Calculations on Ag2HgSI2 (Cmc21) with r2SCAN+rVV10 yield an electron effective mass of 0.28 m_e. With r2SCAN+U+rVV10, we obtain for Tl2InVBr6 (No. 2) an electron effective mass of 3.60 m_e. Calculations on CsLuMgSe3 (No. 63) with r2SCAN+rVV10 yield an electron effective mass of 0.51 m_e. With r2SCAN+U, we obtain for Mo5O12F3 (No. 1) an electron effective mass of 0.57 m_e. With r2SCAN+rVV10, we obtain for LaPS4 (P21/m) an electron effective mass of 1.00 m_e. Calculations on AgNb2O6 (P21/c) with r2SCAN yield an electron effective mass of 4.60 m_e. Calculations on RbS2IO8 (No. 12) with r2SCAN yield an electron effective mass of 2.10 m_e. With r2SCAN+U, we obtain for Mn3Sn(PO4)4 (No. 6) an electron effective mass of 2.90 m_e. With r2SCAN+rVV10, we obtain for C18H28FeN14O2Se2 (P-1) an electron effective mass of 8.90 m_e. Calculations on HAs2PO6 (No. 14) with r2SCAN+rVV10 yield an electron effective mass of 1.30 m_e. Calculations on BaCa2Ge3O9 (No. 2) with r2SCAN yield an electron effective mass of 0.45 m_e. Calculations on Ag2MnSnTe4 (No. 31) with r2SCAN+rVV10 yield an electron effective mass of 0.26 m_e. Calculations on Mg2NbBO6 (No. 62) with r2SCAN yield an electron effective mass of 5.40 m_e. With r2SCAN, we obtain for FrSm(SeO4)2 (P-3) an electron effective mass of 0.59 m_e. Calculations on Sr2MnBr6 (No. 14) with r2SCAN+U+rVV10 yield an electron effective mass of 4.60 m_e. With r2SCAN+U, we obtain for Fe5Ti3O12 (No. 1) an electron effective mass of 16.00 m_e. With r2SCAN, we obtain for LiPdF3 (No. 71) an electron effective mass of 1.90 m_e. With r2SCAN+rVV10, we obtain for RaPb4Se5 (No. 71) an electron effective mass of 0.40 m_e. Calculations on NaBa3Sm3Si6O20 (No. 40) with r2SCAN yield an electron effective mass of 0.51 m_e. With r2SCAN+rVV10, we obtain for BaSrOTe (No. 129) an electron effective mass of 0.37 m_e. Calculations on Rb2InBr5 (I4mm) with r2SCAN+rVV10 yield an electron effective mass of 0.50 m_e. With r2SCAN, we obtain for Na3LiHf2Se6 (No. 12) an electron effective mass of 0.69 m_e. Calculations on C12H38B4N2O6 (No. 2) with r2SCAN+rVV10 yield an electron effective mass of 1.80 m_e. Calculations on AgNiInF6 (P-31c) with r2SCAN+U yield an electron effective mass of 0.52 m_e.